Calculated properties

RPBE//r²SCAN+rVV10 predicts that the etch reaction ZnCl2(s) + H2O(g) → ZnCl(OH)(g) + HCl(g) of bulk ZnCl<sub>2</sub> crystal (Pna21) (remark: only r2SCAN+rVV10 has a lab check's verdict) has an overall reaction energy per removed atom of 1.36 eV.

transition-state theory on HSE06-D3(BJ)//r²SCAN+rVV10 gives the reaction SiHCl2* → SiCl2* + H* (decomposition of an adsorbed fragment; the group's H moves to a surface Si atom that is three or more bonds from its site, and its Si atom bonds to a surface Si atom that is two bonds from its site) at the two atoms of one dimer (Si-SiHCl2 and Si-H) on otherwise clean Si(001)-(2×1) surface (2.36 nm² cell) (remark: r2SCAN+rVV10 missed its lab check on barriers; a lower path may exist; the reference surface relaxed to a lower form) a base-10 logarithm of the barrier-crossing rate constant in s⁻¹ at 400 °C of 1.5, a base-10 logarithm of the barrier-crossing rate constant in s⁻¹ at 600 °C of 4.0, a base-10 logarithm of the barrier-crossing rate constant in s⁻¹ at 800 °C of 5.6 and a base-10 logarithm of the barrier-crossing rate constant in s⁻¹ at 1000 °C of 6.7.

RPBE//rev-vdW-DF2 predicts that the reaction Ir(CH2CHCHCH2)(Cp)* → Ir(CH2CHCCH2)(Cp)* + H* on Ir(211) precovered with 1.6 (Cp) per nm² (1.82 nm² cell) has an activation energy from the adsorbed reactant of 0.67 eV and an E<sub>TS</sub> relative to the gas-phase reactant of -0.81 eV.

RPBE//rev-vdW-DF2 predicts that the reaction CH3NH* → CH2NH* + H* on Al-terminated D023-ZrAl3(110) has an activation energy from the adsorbed reactant of 2.31 eV.

LAK on r²SCAN geometries gives an O atom (bonded to 3 In; 2.77 Å from the defect) at two interstitial H from a split H2 (charge 0; as one H on metal and a hydroxyl; the metals nearest to either H are In at 1.9 Å, In at 2.0 Å, In at 2.5 Å, In at 2.6 Å and In at 2.7 Å) in amorphous In-Ga-Zn oxide (In:Ga:Zn = 10:1:1) (remark: such values missed their lab check; a learned potential made the glass) an electric quadrupole coupling constant C_Q of the O-17 nucleus of 4.52 MHz.

r²SCAN predicts that an O vacancy holding two H (charge +2) in non-crystalline Ga<sub>2</sub>O<sub>3</sub> (remark: not checked against measurements; a learned potential made the glass; with the core hole its sign may differ) has a 1σ spread over 8 sites of the initial-state O 1s core-level shift, site-averaged over non-hydroxyl O atoms within 4 Å of the defect, relative to those atoms without the defect of 0.05 eV.

harmonic transition-state theory on optB88-vdW//rev-vdW-DF2 gives the reaction Rh(acac)(CO)2* → Rh(CO)2* + acac* on Rh(211) precovered with 1.7 acac per nm² (1.78 nm² cell, acac: acetylacetonate) (remark: the same calculation in rev-vdW-DF2 missed its lab check on clean surfaces' barriers; any barrier to entering the layer is left out; may be too fast, as any rise to the separated fragments isn't counted) a decadic logarithm of the reactive sticking coefficient at 300 °C in the absence of blocking by the layer of 0.0.

HSE06 predicts that the aluminum–chlorine complex (Al<sub>Si</sub>–Cl<sub>C</sub>) in 4H-silicon carbide (4H polytype, charge -1, spin 1/2, on the hexagonal site of C and the quasi-cubic site of Si, about C1 symmetry, nucleus: Si with 4 C at 1.88 to 1.90 Å and 1 Si at 2.63 Å, 2.63 Å from the atom with the most spin) (remark: the isotropic part lacks core polarization) has an isotropic hyperfine constant a(²⁹Si) of -14.2 MHz and a ²⁹Si anisotropic hyperfine parameter b (with A∥ = a + 2b) of -1.31 MHz.

r²SCAN+rVV10 predicts that an O vacancy in the interfacial region between HfO<sub>2</sub> and the Ga-terminated GaAs(001) substrate (0.1 Å into the GaAs from interface 1, the upper cation-terminated (001) face of GaAs against HfO2, total charge 0, reaction: the O vacancy + H2 → 2 H on its cations) (remark: one path at one site in one model; not checked against measurements) has an energy barrier from the initial state to the transition state of 1.44 eV.

HSE06 ΔSCF on r²SCAN+rVV10 geometries gives an N atom (in C6H18N3Zr; bonded to 2 C and Zr, and to Ti of the surface; one of 2 alike) of the adsorbed product of the step O-H* + Zr(NMe2)4 → O-Zr(NMe2)3* + HNMe2 on hydroxylated anatase TiO<sub>2</sub>(001) slab with 4.7 terminally bound OH per nm² of surface (coverage 0.78 per nm²) (remark: its lab check passed, but had no case like this; the real surface's full reconstruction is left out; the product may have lower forms) a binding energy E<sub>b</sub> of the nitrogen 1s level with respect to the vacuum level of the surface without adsorbates (calibrated to one measured line) of 403.59 eV.

PBEsol gives Sc segregated to the Σ3 (112)[1-10] coherent twin STGB in body-centred cubic Mo (1.37 solute atoms per nm²) (remark: the same calculation in r2SCAN missed its lab check; the solute's site lies off the boundary plane) a minimum segregation energy over all sites, relative to the most stable bulk Mo site (negative if bound) of 0.04 eV.

HSE06-D3(BJ) on r²SCAN+rVV10 geometries gives an antiparallel bilayer of GaSe-type AlSe in AbbA CbbC stacking (sites lettered from the bottom, anions in capitals) (remark: not checked against measurements; sensitive to the layer spacing, which this method didn't relax) an energy referenced to the AbbA BaaB stacking configuration of 0.12 meV per unit cell.